Computed values

dissociation of BOC(CH3)(CHC(CH3)(O))* into acac* and B* on Mo(321), acac: acetylacetonate / RPBE//rev-vdW-DF2 / activation barrier relative to the adsorbed reactant: 0.47 eV
supported Co_4 cluster on the θ-TaN(0001) surface with a complete NH layer in the next N positions, lowest-energy isomer identified, without surface reaction / DFT-PBEsol (remark: the same calculation in r2SCAN+rVV10 missed its lab check; rests on an intact structure that is metastable against reacting with the surface; an idealized termination) / dissociation energy into adsorbed 2-atom and 2-atom clusters: 3.26 eV
reaction Ti(CH3)Cl3(g) + 21/2 SiH2Cl2(g) → TiSi2(s) + SiCl3CH3(g) + 6 SiHCl3(g) + 3/2 SiCl2(g) + 15/2 H2(g) / ωB97M-V with measured sublimation enthalpies and rev-vdW-DF2's formation energy of the solid (remark: this method missed its lab check) / reaction enthalpy ΔH at T = 298 K: -0.46 eV
the gas-phase dissociative electron attachment e⁻ + InH2(NEtMe) → InH2⁻ + NEtMe / B2GP-PLYP-D3(BJ)//ωB97X-D3(BJ) (remark: not checked against measurements) / thermochemical threshold at 0 K: 1.43 eV
amorphous oxide of In and Zn in the atomic ratio 1:5, Zn atom (bonded to 4 O; 3.11 Å from the defect) at an O vacancy holding one H (charge +1; as H on metal; the missing O was bonded to 4 Zn; nearest metals Zn at 1.8 Å, Zn at 1.8 Å, Zn at 2.4 Å, Zn at 2.9 Å and Zn at 3.1 Å) / LAK on r2SCAN geometries (remark: such values missed their lab check; a learned potential made the glass) / nuclear quadrupole coupling constant C_Q of ⁶⁷Zn: 12.4 MHz
H/Ge(110), reaction SiHCl3(g) + H* → SiHCl2* + HCl(g) (exchange with a surface group; the two bonds swap partners) at a surface Ge atom, 1.36 nm² simulation cell / r2SCAN+rVV10 / d_Si-Ge (new bond, final state): 2.39 Å
N2O on an a-Al2O3 slab with a surface density of 7.2 F per nm², molecular adsorbate, areal density 0.90 nm⁻² / rev-vdW-DF2//r2SCAN+rVV10 (remark: not checked against measurements; one small patch, and a learned potential made the glass; the surface is metastable, as it has a lower form) / ΔE_ads (negative means binding): -0.48 eV
a-In–Ga–Zn–O with cation ratio In:Ga:Zn = 1:4:1, O atom (bonded to 1 In and 2 Ga; 2.69 Å from the defect) at an O vacancy holding two H (charge 0; as two H on metals; the missing O was bonded to 3 Ga; nearest metals Ga at 1.8 Å, Ga at 2.0 Å, Ga at 2.4 Å, Ga at 2.8 Å and Zn at 3.2 Å) / DFT-r2SCAN (remark: not checked against measurements; a learned potential made the glass; with the core hole its sign may differ) / initial-state O 1s core-level shift (CLS) from the mean O binding energy in the defect-free film: 0.15 eV / initial-state oxygen 1s core-electron binding energy minus that of the same atom without the defect: -0.15 eV
low-density amorphous structure of InGaZnO4 at 5.53 grams per cubic centimetre, In atom (bonded to 5 O; 2.71 Å from the defect) at an O vacancy holding one H (charge -1; as H on metal; the missing O was bonded to 3 In and 1 Ga; nearest metals Ga at 1.9 Å, In at 2.6 Å, In at 2.7 Å, In at 3.1 Å and Ga at 3.2 Å) / DFT-r2SCAN (remark: not checked against measurements; a learned potential made the glass; metals trap two of the electrons, and in HSE06 such forms are almost never as stable as charge +1; includes a lasting rearrangement of the glass; without the cell's charged background, about 0.2 eV higher per unit of positive charge; with the core hole its sign may differ) / initial-state In 1s core-level shift (CLS) from the mean In binding energy in the defect-free film: -0.03 eV / initial-state indium 1s core-electron binding energy minus that of the same atom without the defect: 0.11 eV
hexagonal La2O3, Vac_O–Si_La pair, ground-state configuration in each charge state / DFT-HSE06 (remark: the supercell may bias an open shell's anisotropy; not checked against measurements) / lowest principal elastic dipole moment at charge +2 and EF = Ev (positive sign: defect expands the lattice): -10.5 eV / intermediate principal value of the elastic dipole tensor (positive = expansive) for charge state +2, Fermi level at the VBM: -6.0 eV / largest principal value of the elastic dipole tensor in charge state +2 with the Fermi level at the VBM (positive for lattice expansion): 5.8 eV
polar orthorhombic (Pca21) ZrO2, (101)-oriented film, -2% biaxial strain / r2SCAN+rVV10 / average dynamical charge of Zr, Born (transverse): 5.37 e / average dynamical charge of O, Born (transverse): -2.69 e
gas-phase dissociative electron attachment e⁻ + ZnMe(SiH3) → Zn(SiH3)⁻ + CH3 / r2SCAN-D4//ωB97X-D3(BJ) (remark: not checked against measurements) / thermochemical threshold at 0 K: 1.61 eV
Si(111) with one Cl bonded to every outermost Si atom, etch step H(g) → H (on its neighbour Si), with none of the surface's bonds parted (the first reaction of H• near the Si-Si back bond of (*Si)3SiCl), in-plane supercell area: 1.15 nm2 / transition-state theory on HSE06-D3(BJ)//r2SCAN+rVV10 (remark: this method missed its lab check on barriers; another bond may react more easily; semilocal DFT tends to lower or remove radicals' barriers; the saddle may be that of another motion) / log10 of the rate per vacant site in s⁻¹ for barrier crossing from the gas phase, 1 Torr and 25 °C: 0.7 / log10 of the rate per vacant site in s⁻¹ for barrier crossing from the gas phase, 1 Torr and 250 °C: 2.6 / log10 of the rate per vacant site in s⁻¹ for barrier crossing from the gas phase, 1 Torr and 600 °C: 3.6
reaction [MoO4]²⁻ + C6H5NO2 ⇌ [MoO3(C6H4NO2)(OH)]²⁻ in aqueous solution, ligand, in any protonation state: picolinate / r2SCAN-D4/SMD//B3LYP-D4 with no outer waters (remark: not checked against measurements, and ωB97M-V/SMD's mean absolute error on binding constants is 8.1 log units) / log_10 K (25 °C): -1.9
LiCu2Sn in P63/mmc, r2SCAN structure / r2SCAN+SOC / ⟨vF⟩: 10.2 ×10⁵ m/s
monoclinic HfO2, point defect Cr_Hf, total magnetic moment 2 μB for q = 0 and 3 μB for q = -1 / HISS / ΔQ in the one-dimensional configuration coordinate diagram (0/-1): 2.13 amu^½ Å / maximum atomic displacement between charge states 0 and -1: 0.13 Å